compound	case	theory	distance between the Cl and H atoms whose bond is broken in the reaction [Å]	Mayer bond order of the reaction's scissile Cl–H bond	r(Ir–Cl) for the bond made in the reaction [Å]	Mayer bond order of the new Ir–Cl bond made by the reaction	r(Ir–H) for the bond made in the reaction [Å]	Mayer bond order of the new Ir–H bond made by the reaction
reactant complex of the gas-phase oxidative addition IrCp + HCl → IrHCpCl	triplet electronic state	ωB97X-D3(BJ)	1.29	0.94	2.36	0.50	3.00	0.00